Calculated properties

formula & space group & system & theory & remark & calculated E$_g$ [eV] & experimental value \\
\hline
Sn3GeO8 & C2/m & -4.5% uniaxial strain along [100], other dimensions held & DFT-PBE & - & 1.13 & - \\
HfZrO4 & Pmmn & - & DFT-PBEsol & - & 4.09 & - \\
Na$_3$AsS$_4$ (sodium thioarsenate) & #114 & (100) in-plane biaxial strain of -2.4% & PBE+D3(BJ) & - & 1.04 & - \\
zincblende aluminum antimonide & - & under uniaxial strain of -1% in the [111] direction & GW (G₀W₀@PBE) & doubtful: the k-points may have missed a band edge, or a crossing of bands & 1.63 & unstrained AlSb (F-43m): band gap 1.58 eV (indirect) \\
Pb$_2$Hg$_2$SeTe$_3$ & #8 & - & DFT-PBE & - & 0.60 & - \\
Ba2F2ClI & P4mm & - & DFT (LDA) & - & 4.54 & - \\
Mn$_6$AlGaC$_2$ & #225 & ↑↓↑↓ spin stacking of (111) planes & DFT-PBE & - & 0.00 & - \\
Br$_2$Cl$_3$F$_3$ & #8 & - & HSE06@PBE & - & 3.10 & - \\
Al$_{12}$Sb$_3$PAs$_8$ & #8 & (001) in-plane biaxial strain of +1% & PBE0@PBE & - & 2.62 & - \\
Mn3AgN & P-4m2, no. 115 & (001)-plane biaxial strain: +1% & DFT-PBEsol & - & 0.00 & - \\
Ga$_2$InBAs$_4$ & #6 & (001) in-plane biaxial strain of +1.2% & DFT-r2SCAN & doubtful: the gap is so narrow that the bands may be crossed or inverted & 0.07 & - \\
CsReN2F2 & C2/c & -2% uniaxial strain along [100] & vdW-DF-cx & - & 1.05 & - \\
ZnSiN$_2$ (zinc silicon nitride) & #160 & - & DFT-HSE06 & - & 1.97 & - \\
chalcopyrite copper aluminum disulfide & - & - & DFT-PBEsol & - & 1.57 & band gap 3.58 eV (single crystal, A exciton series limit, low temperature, exciton reflectivity) \\
Mg$_{10}$GeBi & #5 & at a pressure of 4.5 GPa & r2SCAN+D3(BJ) & - & 0.00 & - \\
ordered In$_{0.75}$Al$_{0.25}$N & #160 & using the In$_3$GaN$_4$ cell parameters & DFT-HSE06 & - & 1.05 & - \\
BaAl2ZrO6 & R32 & - & DFT (LDA) & - & 3.03 & - \\
Nb$_2$AuCuSi$_4$ & #115 & - & DFT-PBE & - & 0.00 & - \\
CoPtCu6 & P-6m2 & -0.75% biaxial strain in the (0001) plane & DFT-PBE & - & 0.00 & - \\
K$_5$LiSe$_3$ & #189 & - & DFT-HSE06 & - & 2.23 & - \\
Ge$_4$SnSiN$_8$ & #160 & (0001) in-plane biaxial strain of +1% & HSE06+D3(BJ) & - & 2.75 & - \\
RbAu (rubidium auride) & #221 & (001) in-plane biaxial strain of +2.25% & RPBE & - & 0.88 & - \\
PtPdSe$_4$ & #14 & - & HSE03 & - & 0.64 & - \\
ordered W$_{0.5}$Mo$_{0.5}$O$_3$ & #38 & under +1.12% shear between [010] and [001] & vdW-DF-C09 & - & 1.00 & - \\
CoAgCu6 & P4/mmm & - & DFT-PBE & - & 0.00 & - \\
Rb$_2$Te (rubidium telluride) & #225 & - & DFT-HSE06 & - & 2.85 & Rb2Te (phase not stated): band gap 3.3 eV \\
MgSn$_3$O$_4$ & #8 & under uniaxial strain of +1.2% in the [001] direction & PBE+D3(BJ) & - & 1.20 & - \\
KTlTeCl$_6$ & #131 & - & DFT (LDA) & - & 2.12 & - \\
YAl$_3$Ga$_2$N$_6$ & #156 & (0001) in-plane biaxial strain of -2.4% & DFT-HSE06 & - & 1.24 & - \\
RuCuZn$_4$ & #191 & using the NiCuZn$_4$ cell parameters & DFT-PBE & - & 0.00 & - \\
WPb$_2$ & #180 & - & AM05 & - & 0.00 & - \\
WMo$_3$SSe$_7$ & - & 2D slab & DFT-r2SCAN & - & 1.55 & - \\